Within r2SCAN+rVV10, SiH₂Cl₂/Pd(111), clean surface (coverage 0.95 per nm², reacted: split into SiCl2 (on Pd) and 2 × H (on Pd), 2 Si-H bonds opened) is found to have a shortest bond from adsorbate Si to surface Pd of 2.25 angstrom and a shortest bond from adsorbate H to surface Pd of 1.78 angstrom.